First-principles data

Crystal & Space group & Case & Method & Remark & Result \\
\hline
Sr3Zn2P4 & C2/m & electrons & HSE06+SOC & - & highest power factor normalised by the relaxation time at 300 K 8.0 ×10¹⁰ W/(m K² s); highest power factor normalised by the relaxation time at 600 K 16 ×10¹⁰ W/(m K² s); highest power factor normalised by the relaxation time at 900 K 22 ×10¹⁰ W/(m K² s) \\
LaPt intermetallic & Cmcm & - & r²SCAN & - & superconducting Tc (mu* = 0.10) 0.68 K; superconducting Tc (mu* = 0.16) 0.15 K \\
La2Ag2O2TeSe & P4mm & - & r²SCAN & - & high-frequency dielectric constant 7.10; ionic part of the relative permittivity 13.6; RI 2.67; refractive index anisotropy (Δn) 0.068; normal-incidence reflectance below the band gap 0.206; electronic part of the polarisability (α$_{el}$) 27.2 Å³ per formula unit \\
AgHgAsS3 & Cc & - & r²SCAN & signs depend on the cell's orientation & NLO coefficient d12 -44.5 pm/V; NLO coefficient d33 -40.6 pm/V; NLO coefficient d11 24.9 pm/V; NLO coefficient d31 23.3 pm/V; NLO coefficient d32 22.3 pm/V; NLO coefficient d13 12.3 pm/V \\